First-principles data

With transition-state theory on optB88-vdW//r2SCAN+rVV10, we obtain for bis(cyclopentadienyl)dihydridomolybdenum adsorbed on W native oxide, modeled as a-WO3 with 4.1 OH/nm² (1.46 nm² cell) (remark: not checked against measurements; one patch of a glass that a learned potential made) an Arrhenius activation energy for molecular desorption (250 °C) of 1.35 eV, a base-10 logarithm of the rate constant for desorption of the intact molecule in s⁻¹ at 150 °C of 1.5, a base-10 logarithm of the rate constant for desorption of the intact molecule in s⁻¹ at 250 °C of 4.6, a base-10 logarithm of the rate constant for desorption of the intact molecule in s⁻¹ at 350 °C of 6.7 and a base-10 logarithm of the rate constant for desorption of the intact molecule in s⁻¹ at 450 °C of 8.2.

Calculations on a pair of neutral Ge and Nb atoms in vacuum (lowest electronic state found, relative to the separate atoms) with scalar-relativistic ωB97M-V (remark: not checked against measurements) yield an interaction potential at an internuclear distance of 0.3 Å of 8339.1 eV, an interaction potential at an internuclear distance of 0.35 Å of 5623.7 eV, an interaction potential at an internuclear distance of 0.4 Å of 3888.6 eV, an interaction potential at an internuclear distance of 0.45 Å of 2786.6 eV, an interaction potential at an internuclear distance of 0.5 Å of 2062.6 eV and an interaction potential at an internuclear distance of 0.6 Å of 1098.6 eV.

Calculations on the [1-10] step on the (110) surface of AlNi (space group Pm-3m) (unreconstructed, one layer high, from the vicinal (4 4 -1) surface with terraces 11.4 Å wide, lowest-energy edge termination in PBEsol at midway chemical potentials, whose least coordinated atom is Al with 7 neighbours, with 0.5 more Al atoms per period than the crystal and its terraces would have) with DFT-PBEsol yield a drop in ledge energy per repeat length on geometry optimization of 48 meV, a broken-bond count per step-edge repeat length (terrace contribution subtracted, neighbour cut-off 2.98 Å) of 4, a period along the step edge of 4.05 Å and a step height of 2.02 Å.

Calculations on a single aluminum adatom at the B-type step edge, with its triangular microfacet, on copper (111) with transition-state theory on RPBE with r2SCAN+rVV10's prefactor (remark: the same calculation in r2SCAN+rVV10 missed its lab check on barriers; the adatom is metastable, as it's lower once it enters or rearranges the surface; the prefactor is assumed, and may be tenfold off; only a scale, as the barrier is under 3 kT) yield an interlayer mass-transport rate per path, exchange mechanism, downward, at 25 °C of 6e+11 s⁻¹, an interlayer mass-transport rate per path, exchange mechanism, downward, at 100 °C of 8e+11 s⁻¹, an interlayer mass-transport rate per path, exchange mechanism, downward, at 250 °C of 1.1e+12 s⁻¹ and an interlayer mass-transport rate per path, exchange mechanism, downward, at 400 °C of 1.4e+12 s⁻¹.

Calculations on an O vacancy in amorphous Ga2O3 (180-atom sample no. 4, Fermi level at the conduction band minimum, against ½O2) with HISS (remark: a learned potential made the glass; not checked against measurements; corrected for the glass's own relaxation) yield a lowest defect formation energy over all sites, charge state +2 of 4.95 eV.

Calculations on [MoF5(H2O)](aq) (octahedral, doublet) with B3LYP-D4/C-PCM with no outer waters yield a highest normal-mode frequency (harmonic) of 3766 cm^-1.

With scalar-relativistic CCSD(T), we obtain for a pair of neutral Zn and Au atoms in vacuum (lowest electronic state found, head-on collision, by centre-of-mass energy) (remark: not checked against measurements) a r_min at 1 eV of 1.932 Å, a r_min at 3 eV of 1.816 Å, a r_min at 10 eV of 1.621 Å, a r_min at 30 eV of 1.401 Å and a r_min at 100 eV of 1.141 Å.

Calculations on the reaction AlF(NH2)2(g) + e⁻ → Al(NH2)2⁻(g) + F(g) with CCSD(T)//ωB97X-D3(BJ) (remark: not checked against measurements) yield a 0 K thermochemical threshold energy of 5.83 eV.

With r2SCAN+rVV10, we obtain for a T-phase (P42/nmc) ZrO2 (101) film with 8 layers of metal ions and vacuum on both sides (indexed on a 3.6 × 3.6 × 5.2 Å cell, with 4 × (O replaced by 2 F) on each face per 45 Å² cell) (remark: the same calculation in HSE06 missed its lab check; it may have no barrier to the lower form; only metastable; the k-mesh can miss a band edge) an ionization energy (IE) from the bulk VBM to the higher of the two faces' vacuum levels of 9.26 eV and an E_vac − E_VBM(bulk) on the side with the lower vacuum level of 9.23 eV.

Calculations on a regular Hf-O bond near the interface of amorphous HfO2 on monolayer WSe2 (2.4 Å into the amorphous HfO2 from interface 1, total charge 0, reaction: Hf-O + H2O → Hf-OH + H-O) with HSE06+D3(BJ) (remark: one path at one site in one model; not checked against measurements) yield an ETS − EIS of 1.03 eV.

Calculations on an In atom (bonded to 4 O; to 5 O without the defect; 3.42 Å from the defect) at an O vacancy holding one H (charge +1; as H on metal; the missing O was bonded to 2 In and 1 Ga; nearest metals Ga at 1.7 Å, In at 2.1 Å, Zn at 3.3 Å, In at 3.4 Å and In at 3.6 Å) in a-InGaZnO4 (low density, 4.75 g/cc) with DFT-r2SCAN (remark: such values missed their lab check, which had only other elements; a learned potential made the glass; includes a lasting rearrangement of the glass) yield a ¹¹⁵In nuclear quadrupole coupling constant (C_Q) of 234 MHz and an asymmetry parameter of the nuclear quadrupole interaction of 0.34.

With rev-vdW-DF2 on r2SCAN+rVV10 geometries, we obtain for one Ar atom in amorphous Al2O3 (at one cell's lowest site, centred 2.3 Å from the nearest atom of the undisturbed glass, closest contact Ar to Al 2.47 Å) (remark: not checked against measurements; a learned potential made the glass) an insertion energy (from the gas phase, negative when bound) of 1.89 eV.

With r2SCAN ΔSCF on r2SCAN+rVV10 geometries, we obtain for a surface Ga atom (bonded to 3 As, and to O of the adsorbate; 0.5 Å below the adsorbate-free surface's top heavy atom) beside intact adsorbed MeOH on GaAs(110) (clean surface) (coverage 0.74 per nm²) (remark: its lab check passed, but had no case like this; its calibration, in a metal, may not carry over) a Ga 2p3/2 BE (vs. E_vac of the adsorbate-free surface, one-point calibration to experiment) of 1122.01 eV.

Calculations on Rh(211) surface (space group Fm-3m) with optB88-vdW//rev-vdW-DF2 (remark: not checked against measurements) yield a surface energy σ of 2.59 J/m2.

Calculations on wurtzite AlN with Gd on 4.17% of the cation sites (stress-free, one quasi-random Al46Gd2N48 cell, lowest unconstrained path found for polarization reversal in 48 formula units) with DFT-r2SCAN (remark: not checked against measurements) yield an energy barrier for polarization reversal of 79.4 meV per formula unit.

Calculations on interstitial C in 4H-CSi (space group P63mc) (net spin 2 μB at charge 0 and 1 μB at charge -1, in a metastable form at charge 0) with DD-r2SCAN + one-dimensional multiphonon theory with HSE06 coupling (remark: from an extrapolated curve; other routes probably dominate; such values missed their lab check badly, and real capture can be far faster) yield a direct multiphonon hole capture cross-section at 300 K, charge state -1 of 5.3e-22 cm².

With DFT-PBEsol, we obtain for a suspended (111)-oriented film, 0.2 nm in thickness, of Co (space group Fm-3m) (1 atomic layer) (remark: not checked against measurements) a per-atom excess energy E_exc vs. bulk (0 K) of 1.727 eV/atom and a (E − E_bulk)/A at 0 K (A the nominal surface area) of 2.67 J/m2.

Calculations on polar orthorhombic (Pca21) Hf0.5Zr0.5O2 with Gd on 3.12% of the cation sites and F on 1.56% of the anion sites (stress-free, one quasi-random Zr16Hf15GdO63F cell) with DFT (LDA) (remark: not checked against measurements) yield a unit-cell dimension a of 5.207 Å, a unit-cell parameter b of 5.010 Å and a c-axis lattice constant of 5.030 Å.

Calculations on the product complex of the gas-phase protolysis Ir(acac)(CO)2 + HI → IrI(CO)2 + Hacac (singlet; Hacac: acetylacetone (enol), acac: acetylacetonate) with ωB97X-D3(BJ) yield a ΔS with respect to the free reactants at 298 K and 1 bar of -129.5 J/(mol K) and a q_Hirshfeld (first reactant fragment) of 0.12 e.

Calculations on an O atom (bonded to 3 In; 2.98 Å from the defect) at an O vacancy (charge 0; the missing O was bonded to 2 In and 1 Ga; nearest metals Ga at 1.6 Å, In at 1.8 Å, In at 1.9 Å, In at 3.1 Å and Ga at 3.3 Å) in amorphous In-Ga-Zn-O (In:Ga:Zn = 4:2:3) with DFT-r2SCAN (remark: such values missed their lab check; a learned potential made the glass) yield a ¹⁷O QCC (C_Q) of 4.46 MHz and an asymmetry parameter of the nuclear quadrupole interaction of 0.40.

Calculations on Mg on Ce's site in ceria (CeO2) (space group Fm-3m) with DD-RSH-CAM (remark: this charge state isn't settled) yield a nearest-neighbour distance dNN of Mg (neighbour: O), charge +4 of 1.99 Å, an off-centre displacement of the Mg atom at charge +4 of 0.65 Å, a nearest-neighbour distance dNN of Mg (neighbour: O), charge +2 of 2.05 Å, an off-centre displacement of the Mg atom at charge +2 of 0.69 Å, a nearest-neighbour distance dNN of Mg (neighbour: O), charge +1 of 2.02 Å and an off-centre displacement of the Mg atom at charge +1 of 0.67 Å.

With r2SCAN+rVV10, we obtain for the band of the bend of SiH bonded to two Cl and O (the lower in wavenumber of 2 such; one mode per cell) at the reacting site after the step O-H* + SiHCl3 → O-SiHCl2* + HCl on a-SiO2 (4.1 OH/nm²) (1.5 nm² cell) (remark: such values missed their lab check in r2SCAN+rVV10; one small patch, and a learned potential made the glass; the product may have lower forms) a harmonic wavenumber of 807 cm^-1.

Calculations on Ta-site Ru in amorphous Ta50Si20N30 (mean over sites) with RPBE on r2SCAN geometries (remark: not checked against measurements; a learned potential made the glass; sites were chosen for an easy hop of the host's atom) yield a binding energy with an adjacent tantalum vacancy, positive when binding is favorable of -0.08 eV, an Em into a neighbouring V_Ta of 1.25 eV and an activation energy offset from tantalum self-diffusion by vacancy hopping (migration energy difference minus vacancy binding energy) of -0.28 eV.

With LAK on r2SCAN geometries, we obtain for an O atom (bonded to 4 Zn; 3.43 Å from the defect) (the higher in coupling of 2 such) at an O vacancy (charge +2; the missing O was bonded to 4 Zn; nearest metals Zn at 1.9 Å, Zn at 2.0 Å, Zn at 2.1 Å, Zn at 2.5 Å and Zn at 2.9 Å) in amorphous InZnO_x (In/Zn = 1/5) (remark: such values missed their lab check; a learned potential made the glass) a ¹⁷O QCC (C_Q) of -1.36 MHz.